Calculated properties

* gaseous GeMe3Br, name: bromotrimethylgermane: binary-encounter-Bethe (BEB) theory on G0W0 levels//ωB97X-D3(BJ) (remark: not checked against measurements) k<sub>iz</sub> (Maxwellian, T<sub>e</sub> = 2 eV) 4.8e-16 m³/s, k<sub>iz</sub> (Maxwellian, T<sub>e</sub> = 3 eV) 4e-15 m³/s, k<sub>iz</sub> (Maxwellian, T<sub>e</sub> = 5 eV) 2.6e-14 m³/s, k<sub>iz</sub> (Maxwellian, T<sub>e</sub> = 10 eV) 1.3e-13 m³/s
* gaseous Ru(dmae), name: (2-dimethylaminoethoxo)ruthenium: binary-encounter-Bethe (BEB) theory on G0W0 levels//ωB97X-D3(BJ) (remark: not checked against measurements; a ground state's spin is unsure) k<sub>iz</sub> (Maxwellian, T<sub>e</sub> = 2 eV) 3.9e-15 m³/s, k<sub>iz</sub> (Maxwellian, T<sub>e</sub> = 3 eV) 1.6e-14 m³/s, k<sub>iz</sub> (Maxwellian, T<sub>e</sub> = 5 eV) 6.2e-14 m³/s, k<sub>iz</sub> (Maxwellian, T<sub>e</sub> = 10 eV) 2.3e-13 m³/s
* gaseous GaMe2(OMe), name: methoxodimethylgallium: binary-encounter-Bethe (BEB) theory on G0W0 levels//ωB97X-D3(BJ) (remark: not checked against measurements) k<sub>iz</sub> (Maxwellian, T<sub>e</sub> = 2 eV) 3e-16 m³/s, k<sub>iz</sub> (Maxwellian, T<sub>e</sub> = 3 eV) 2.6e-15 m³/s, k<sub>iz</sub> (Maxwellian, T<sub>e</sub> = 5 eV) 1.8e-14 m³/s, k<sub>iz</sub> (Maxwellian, T<sub>e</sub> = 10 eV) 9.6e-14 m³/s
* gaseous Sn(iPr), name: isopropyltin: binary-encounter-Bethe (BEB) theory on G0W0 levels//ωB97X-D3(BJ) (remark: not checked against measurements) k<sub>iz</sub> (Maxwellian, T<sub>e</sub> = 2 eV) 1.6e-15 m³/s, k<sub>iz</sub> (Maxwellian, T<sub>e</sub> = 3 eV) 7.7e-15 m³/s, k<sub>iz</sub> (Maxwellian, T<sub>e</sub> = 5 eV) 3.3e-14 m³/s, k<sub>iz</sub> (Maxwellian, T<sub>e</sub> = 10 eV) 1.3e-13 m³/s